Q: What does vdW-DF-cx give for ordered CdNSe₀.₅S₂.₅ (P1) (remark: doubtful: it includes the strain energy of another functional's geometry)?
A: The mixing energy relative to CdNSe₃ and CdNS₃ in the R3̄ structure is -1.197 meV atom⁻¹.